DFT results

- methylated amorphous SiO₂ with 2.8 Si-CH₃/nm² and 1.4 OH/nm² (model of SiOCH), reaction OH* + pyrrole → NC4H4* + H2O, A = 1.45 nm² per cell: r2SCAN+rVV10 (remark: one patch of a glass that a learned potential made; the slab may have a lower form) d_TS(H–O) of the bond formed in the reaction 1.13 angstrom, d_TS(Si–N) of the bond formed in the reaction 2.03 angstrom, d_TS(N–H) of the bond cleaved in the reaction 1.39 angstrom, d_TS(Si–O) of the bond cleaved in the reaction 1.79 angstrom, lower bound on the imaginary frequency of the transition state 1003 cm^-1, ΔZPE‡ relative to the separated reactants -0.08 eV
- non-crystalline HfO₂ with 6.7 surface OH groups per square nanometer, reaction C3H7O* → C3H6 + O* + H* at a full inhibitor layer of isopropanol (bound by iPrOH + OH* → C3H7O* + H2O; 5.0 per nm²), A = 1.19 nm² per cell: r2SCAN+rVV10 (remark: one patch of a glass that a learned potential made) d_TS(H–O) of the bond formed in the reaction 1.33 angstrom, d_TS(O–C) of the bond cleaved in the reaction 2.21 angstrom, d_TS(C–H) of the bond cleaved in the reaction 1.28 angstrom, lower bound on the imaginary frequency of the transition state 833 cm^-1